First-principles data

- pristine TiN(100), RuO4 adsorbed on a full inhibitor layer of octylphosphonic acid (bound by OctPO3H2 → PC8H18O3* + ½ H2; 5.0 per nm²), 1.78 nm² periodic slab model: transition-state theory on r2SCAN+rVV10 (remark: not checked against measurements; its electronic state is in doubt; with estimated vibrations) Arrhenius activation energy of molecular desorption (250 °C) 5.16 eV, log10 of the prefactor of molecular desorption in s⁻¹ (250 °C) 17.8, log10 of the rate constant of molecular desorption in s⁻¹ (150 °C) -43.7, log10 of the rate constant of molecular desorption in s⁻¹ (250 °C) -32.0, log10 of the rate constant of molecular desorption in s⁻¹ (350 °C) -24.0
- chlorinated (-111) face of monoclinic-phase HfO2 with 2.3 singly coordinated and 6.9 bridging Cl ligands per nm², tetrakis(ethylmethylamido)hafnium adsorbed, 10 Pa gas pressure, 1.31 nm² cell: transition-state theory on optB88-vdW//r2SCAN+rVV10 (remark: not checked against measurements; includes the strain of a crowded layer) log10 of the equilibrium fractional coverage by the intact molecule, ignoring reactions (250 °C) -6.0